We ran vdW-DF-C09 on L12 Pd3Sn (space group Pm-3m) and found that its formation energy is -0.51 eV per atom.
We ran DFT (LDA) on SnGe4SiN8 (space group I-4) (remark: doubtful: it includes the strain energy of another functional's geometry) and found that its formation energy is -0.39 eV per atom.